Simulation summary

trigonal GeSb2Te4 by r2SCAN+D4 → bulk modulus K 31 GPa
Mn2 O4 Si1 in Pnma by HSE → maximum local moment m_max 4.26 μB, μ0M 0.00 T, energy by which FM order is favored over the best competing order -27 meV per magnetic atom; vs lab value: ordered moment 2.56 μB (tephroite, single crystal, for Mn, 20 K, M1 site, antiferromagnetic component, in applied magnetic field, polarized neutron diffraction)
AgCd2GaS4 in Pmn21 by r²SCAN → magnetization M 0.00 μ_B/atom
BaPbSi2O6 in P21, (101) surface by r²SCAN → surface formation energy 0.73 J/m²
barium tantalum selenide BaTaSe3 in P63/mmc, (10-10) facet by r2SCAN+rVV10 → E_vac − EF 3.23 eV
CdSnO3 in Pnma by the Wannier-Mott model (on r2SCAN's masses and permittivity) (remark: by the Wannier-Mott model) → theoretical binding energy of the exciton associated with the optical gap 0.11 eV
Ag8 Hg3 Re1 Se16 Sn4 in P1 by r2SCAN+rVV10 (remark: the magnetic order is undecided) → maximum local moment m_max 0.46 μB, μ0M 0.01 T, energy by which FM order is favored over the best competing order -1 meV per magnetic atom
CuSeCN in R3m by r²SCAN → shear modulus of elasticity 14 GPa, Young's modulus of elasticity 38 GPa